As₂Bi₃Ga₃In₂ (No. 44) by WC => density of states within about 0.2 eV of the Fermi level 0.098 states/eV per atom
FeIr₃Ta₂ (No. 65), lattice parameters set to V₂FeIr₃ values by TM => density of states within about 0.2 eV of the Fermi level 0.430 states/eV per atom